First-principles data

- YSI (No. 59): DFT-LDA (remark: doubtful) mean electron effective mass 0.69 m_e